Simulation summary

DFT (r2SCAN) run on Ti2Al2Gd4Ca2NaKO16 [Cmm2] finished: shear modulus = 56 GPa, elastic modulus = 145 GPa
DFT (PBEsol) run on Th2KTe2Se [P-3m1] finished: shear modulus = 20 GPa, elastic modulus = 52 GPa
DFT (r2SCAN) run on PdMgTeO6 [P321] finished: shear modulus = 99 GPa, elastic modulus = 249 GPa
r2SCAN+rVV10 run on InLaSrS4 [Pnma] finished: shear modulus = 26 GPa, elastic modulus = 68 GPa
DFT (r2SCAN) run on MgF2 [P-31m] finished: shear modulus = 57 GPa, elastic modulus = 144 GPa; vs measured: MgF2 (P42/mnm): shear modulus = 53.9 GPa, Young's modulus = 136 GPa (surface modulus of uncoated optical substrate)
DFT (r2SCAN) run on IrTaSi [Pnma] finished: shear modulus = 139 GPa, elastic modulus = 358 GPa
DFT (r2SCAN) run on In4Sc6Y2Ba2O3 [I4/mmm] finished: shear modulus = 35 GPa, elastic modulus = 86 GPa
r2SCAN+U run on Ti6Mg2Ba2Li6O19 [R-3] finished: shear modulus = 63 GPa, elastic modulus = 160 GPa
DFT (r2SCAN) run on Zr8In2N9 [P-6m2] finished: shear modulus = 86 GPa, elastic modulus = 218 GPa
r2SCAN+U run on YVO4 [I41/amd] finished: shear modulus = 53 GPa, elastic modulus = 141 GPa; vs measured: Young's modulus = 133 GPa
DFT (r2SCAN) run on YCs3As2 [Ibam] finished: shear modulus = 7 GPa, elastic modulus = 18 GPa
r2SCAN+rVV10 run on LiSbTe2 [P-3m1] finished: shear modulus = 21 GPa, elastic modulus = 53 GPa
DFT (r2SCAN) run on TlMo6B6 [P-4m2] finished: shear modulus = 120 GPa, elastic modulus = 299 GPa
DFT (r2SCAN) run on Mo3CaLi4O12 [P2/c] finished: shear modulus = 42 GPa, elastic modulus = 106 GPa
r2SCAN+U run on Mo5O12 [R-3c] finished: shear modulus = 23 GPa, elastic modulus = 61 GPa
r2SCAN+rVV10 run on Pa3TlO8 [R-3m] finished: shear modulus = 52 GPa, elastic modulus = 136 GPa